| compound | symmetry | system | method | remark | result |
|---|---|---|---|---|---|
| (101) surface of α-cristobalite SiO<sub>2</sub> with 4.9 Q³ silanols/nm² | - | band of the O-H stretch of OH bonded to Hf and Si (one mode per cell) at the reacting site after the step O-H* + Hf(OMe)4 → O-Hf(OMe)3* + MeOH, 1.6 nm² supercell | r2SCAN+rVV10 | such values missed their lab check in r2SCAN+rVV10; the product may have lower forms | harmonic wavenumber 3680 cm-1; anharmonic wavenumber (Morse estimate) 3487 cm-1; harmonic wavenumber with D in place of H 2679 cm-1 |
| diamond cubic Si | Fd-3m, no. 227 | complex formed by a Li interstitial and an O interstitial (Li<sub>i</sub>–O<sub>i</sub>), charge +1, Cs symmetry, local vibrational mode: the 3rd highest of 4, mainly a stretch of O-Li | PBEsol at r2SCAN's lattice | - | harmonic wavenumber (64-site cell, one k-point) 560 cm-1 |